Compound	Case	Theory	Remark	Result
dried amorphous SiO2, with strained, exposed Si and 1.4 free OH per nm²	C atom (bonded to 3 H and N; C-N 1.45 Å; one of 3 alike) of intact adsorbed Hf(NEtMe)4, coverage 0.69 per nm²	PBEsol ΔSCF on r2SCAN+rVV10 geometries	not checked against measurements; one small patch, and a learned potential made the glass; the surface is metastable, as it has a lower form; at best metastable, as a reacted form is lower	core-level C 1s binding-energy shift relative to C bonded to 3 H and N in gaseous Hf(NEtMe)4, a mean over 4 such atoms 0.29 eV
OH-terminated amorphous HfO2 (6.7 OH nm⁻²)	C atom (bonded to 2 H and 2 C; one of 2 alike) of intact adsorbed BuOH, at a coverage of 0.84/nm²	HSE06 ΔSCF on r2SCAN+rVV10 geometries	not checked against measurements; one small patch, and a learned potential made the glass	core-level C 1s binding-energy shift (relative to C bonded to 2 H and 2 C in gaseous BuOH, a mean over 2 such atoms) -0.80 eV
amorphous Al2O3 with 7.2 F per nm²	C atom (bonded to 3 F and C; one of 2 alike) of intact adsorbed hexafluoroacetylacetone (enol), coverage 0.90 per nm²	HSE06 ΔSCF on r2SCAN+rVV10 geometries	not checked against measurements; one small patch, and a learned potential made the glass; the surface is metastable, as it has a lower form	C 1s binding energy shift referenced to gas-phase 1,1,1,5,5,5-hexafluoro-2,4-pentanedione (C bonded to 3 F and C), mean over 2 such atoms 0.13 eV
NH2/NH-terminated β-Si3N4(10-10) with 4.5 NH2 nm⁻² and 4.5 NH nm⁻²	C atom (in C5H7O2, which has no bond to the surface; bonded to O and 2 C; one of 2 alike) of reacted acetylacetone (enol) (split into C5H7O2 (with no bond to the surface) and H (on N)), at a coverage of 0.76/nm²	HSE06 ΔSCF on r2SCAN+rVV10 geometries	not checked against measurements; other products may be lower	core-level C 1s binding-energy shift relative to C bonded to O and 2 C in gaseous Hacac, C-O 1.25 Å, C-C 1.43 to 1.50 Å -2.08 eV
bare Cu(111)	C atom (in C2H5N; bonded to 3 H and N) of the adsorbed product of the step NMe2* → MeN=CH2* + H* (earlier: NMe2 is adsorbed alone), coverage 1.14 per nm²	PBEsol ΔSCF on r2SCAN+rVV10 geometries	not checked against measurements; the product may have lower forms	core-level C 1s binding-energy shift (relative to C bonded to 3 H and N in gaseous HNMe2, after adding the adsorbate-free surface's work function) -0.63 eV
Mo(110), with half a layer of O in threefold hollows (2×1)	C atom (in C3H8N; bonded to 3 H and C) of reacted Hf(NEtMe)4 (split into C9H24HfN3 (on Mo and O) and C3H8N (on Mo)), coverage 0.55 per nm²	PBEsol ΔSCF on r2SCAN+rVV10 geometries	not checked against measurements; other products may be lower	core-level C 1s binding-energy shift (relative to C bonded to 3 H and C in gaseous Hf(NEtMe)4, after adding the adsorbate-free surface's work function) -0.24 eV
surface-hydroxylated anatase TiO2(001) (4.7 OH_t/nm²)	C atom (bonded to H and 2 C) of intact adsorbed acetylacetone (enol), at a coverage of 0.78/nm²	r2SCAN ΔSCF on r2SCAN+rVV10 geometries	not checked against measurements; the real surface's full reconstruction is left out	shift in carbon 1s binding energy from that of carbon bonded to hydrogen and 2 carbon atoms in acetylacetone vapour 0.19 eV; initial-state part of the C 1s shift (relative to C bonded to H and 2 C in gaseous Hacac) 1.35 eV; final-state (screening) part of the C 1s shift (relative to C bonded to H and 2 C in gaseous Hacac) -1.16 eV
SiO2 on 4H-SiC(11-20)	C atom (bonded to 1 H at 1.10 Å and 3 Si at 1.85 to 1.86 Å; bonded to the added H; 0.7 Å into the 4H-SiC from the interface) at a Si vacancy with added 2 H (charge -1; spin moment 1 μB; 2.1 Å into the 4H-SiC from the interface) in a stack	r2SCAN ΔSCF on HSE06 geometries	atoms' shifts narrowly missed their lab check; one small model of the interface; the mean of any spin-split line	C 1s XPS peak shift toward higher binding energy relative to the mean line inside defect-free 4H-SiC -0.47 eV
O-precovered Ru(0001) (0.25 ML, hcp sites, 2×2)	C atom (in C9H15Pt; bonded to 3 H and Pt; one of 3 alike) of the adsorbed product of the step Pt(MeCp)Me3 → C9H15Pt* + H* (Pt(MeCp)Me3 dissociates at a C-H bond of the ring's methyl), at a coverage of 0.99/nm²	r2SCAN ΔSCF on r2SCAN+rVV10 geometries	not checked against measurements; the product may have lower forms; a charge-transfer final state, so the main line may lie higher	C 1s binding energy plus the adsorbate-free surface's work function, minus the 1s binding energy of C bonded to 3 H and Pt in gas-phase Pt(MeCp)Me3 -0.04 eV
Si0.5Ge0.5(100)-(2×1), with one H on each dimer atom	C atom (in C6H18N3Ti; bonded to 3 H and N; one of 6 alike) of the adsorbed product of the step Si-H* + Ti(NMe2)4 → Si-Ti(NMe2)3* + HNMe2, coverage 0.82 per nm²	PBEsol ΔSCF on r2SCAN+rVV10 geometries	not checked against measurements; one random arrangement of the alloy; the product may have lower forms	carbon 1s core-level binding-energy shift relative to C bonded to 3 H and N in gaseous Ti[N(CH3)2]4, mean of 8 atoms of this kind -0.59 eV
(2×1)-reconstructed Si(100) surface with one Si–OH and one Si–H per dimer, all Si–OH on the same side of the row	C atom (in a molecule with no bond to the surface; bonded to H and 2 C; one of 4 alike) of intact adsorbed benzotriazole, at a coverage of 0.85/nm²	r2SCAN ΔSCF on r2SCAN+rVV10 geometries	not checked against measurements; the surface is metastable, as it has a lower form	core-level C 1s binding-energy shift (relative to C bonded to H and 2 C in gaseous benzotriazole, a mean over 4 such atoms) -0.62 eV; initial-state part of the C 1s shift (relative to C bonded to H and 2 C in gaseous benzotriazole, a mean over 4 such atoms) 0.47 eV; final-state (screening) part of the C 1s shift (relative to C bonded to H and 2 C in gaseous benzotriazole, a mean over 4 such atoms) -1.09 eV
hydroxylated m-ZrO2(-111) at a bridging OH coverage of 4.5 nm⁻²	C atom (in C6H16HfN2; bonded to 3 H and N; one of 2 alike) of the adsorbed product of the step O-H* + O-Hf(NEtMe)3* → (O)2Hf(NEtMe)2* + HNEtMe (earlier: Hf(NEtMe)4 binds at O-H and loses NEtMe as HNEtMe), at a coverage of 0.75/nm²	PBEsol ΔSCF on r2SCAN+rVV10 geometries	not checked against measurements; the product may have lower forms	core-level C 1s binding-energy shift relative to C bonded to 3 H and N in gaseous Hf(NEtMe)4, a mean over 4 such atoms -0.78 eV
clean (111) surface of iridium	C atom (bonded to H, C and Co, and to Ir of the surface) of intact adsorbed dicobalt hexacarbonyl tert-butylacetylene, at a coverage of 0.63/nm²	r2SCAN ΔSCF on r2SCAN+rVV10 geometries	not checked against measurements; partly dissociated, with a bond stretched by over 18%; at best metastable, as a reacted form is lower	core-level C 1s binding-energy shift (relative to C bonded to H, C and 2 Co in gaseous CCTBA, after adding the adsorbate-free surface's work function) -1.22 eV; initial-state part of the C 1s shift (relative to C bonded to H, C and 2 Co in gaseous CCTBA, after adding the adsorbate-free surface's work function) 1.17 eV; final-state (screening) part of the C 1s shift (relative to C bonded to H, C and 2 Co in gaseous CCTBA, after adding the adsorbate-free surface's work function) -2.39 eV